Simulation summary

r2SCAN+rVV10 run on polar orthorhombic (Pca21) ZrO2 with La on 6.25% of the cation sites and Ta on 6.25% of the cation sites, stress-free, one quasi-random Zr28La2Ta2O64 cell, uniform polarization reversal with oxygen crossing the cation planes, through Pbcm (remark: this method missed its lab check; real films switch at far lower fields) finished: forward-switching intrinsic E_c, from the steepest gradient of the energy–polarization path = 13.5 MV/cm, intrinsic coercive field from max. dE/dP along the path, backward switching = 13.3 MV/cm
r²SCAN run on polar orthorhombic (Pca21) HfO2 with Ca on 3.12% of the cation sites and compensating vacancies on 1.56% of the O sites, (001) film at -2% biaxial strain, one quasi-random Hf31CaO63 cell, uniform polarization reversal through the tetragonal structure (remark: the same calculation in r2SCAN+rVV10 missed its lab check; real films switch at far lower fields) finished: forward-switching intrinsic E_c, from the steepest gradient of the energy–polarization path = 15.2 MV/cm, intrinsic coercive field from max. dE/dP along the path, backward switching = 12.8 MV/cm
GGA-PBEsol run on polar orthorhombic (Pca21) HfO2 with Ce on 12.5% of the cation sites, stress-free, one quasi-random Hf28Ce4O64 cell, uniform polarization reversal with the polar and spacer layers swapping roles (remark: the same calculation in r2SCAN+rVV10 missed its lab check; another path to the same state is lower; real films switch at far lower fields) finished: forward-switching intrinsic E_c, from the steepest gradient of the energy–polarization path = 14.7 MV/cm, intrinsic coercive field from max. dE/dP along the path, backward switching = 14.0 MV/cm
LDA run on polar orthorhombic (Pca21) ZrO2 with Ti on 6.25% of the cation sites, (111) film at 0% biaxial strain, one quasi-random Zr30Ti2O64 cell, uniform polarization reversal with oxygen crossing the cation planes, through Pbcm (remark: the same calculation in r2SCAN+rVV10 missed its lab check; real films switch at far lower fields) finished: forward-switching intrinsic E_c, from the steepest gradient of the energy–polarization path = 13.9 MV/cm, intrinsic coercive field from max. dE/dP along the path, backward switching = 14.4 MV/cm
r²SCAN run on Hf0.5Zr0.5O2:Mg (Pca2₁, 6.25% cation-site substitution, 3.12% of O sites vacant for charge balance), stress-free, one quasi-random Hf15Zr15Mg2O62 cell, uniform polarization reversal with the polar and spacer layers swapping roles (remark: the same calculation in r2SCAN+rVV10 missed its lab check; real films switch at far lower fields) finished: forward-switching intrinsic E_c, from the steepest gradient of the energy–polarization path = 9.8 MV/cm, intrinsic coercive field from max. dE/dP along the path, backward switching = 5.7 MV/cm
r2SCAN+rVV10 run on wurtzite-structure AlN with 8.33% of its cation sites occupied by Sc, (0001) film at +1% biaxial strain, one quasi-random Al44Sc4N48 cell, uniform polarization reversal through the layered hexagonal structure (remark: this method missed its lab check; real films switch at far lower fields) finished: forward-switching intrinsic E_c, from the steepest gradient of the energy–polarization path = 30.5 MV/cm, intrinsic coercive field from max. dE/dP along the path, backward switching = 30.5 MV/cm
GGA-PBEsol run on wurtzite-structure ZnO with 16.7% of its cation sites occupied by Mg, (0001) film at +3% biaxial strain, one quasi-random Zn40Mg8O48 cell, uniform polarization reversal through the layered hexagonal structure (remark: the same calculation in r2SCAN+rVV10 missed its lab check; real films switch at far lower fields) finished: forward-switching intrinsic E_c, from the steepest gradient of the energy–polarization path = 12.8 MV/cm, intrinsic coercive field from max. dE/dP along the path, backward switching = 12.8 MV/cm
GGA-PBEsol run on HfO2:Ba (Pca2₁, 3.12% cation-site substitution, 1.56% of O sites vacant for charge balance), (001) film at +2% biaxial strain, one quasi-random Hf31BaO63 cell, uniform polarization reversal with the polar and spacer layers swapping roles (remark: the same calculation in r2SCAN+rVV10 missed its lab check; real films switch at far lower fields) finished: forward-switching intrinsic E_c, from the steepest gradient of the energy–polarization path = 17.8 MV/cm, intrinsic coercive field from max. dE/dP along the path, backward switching = 17.5 MV/cm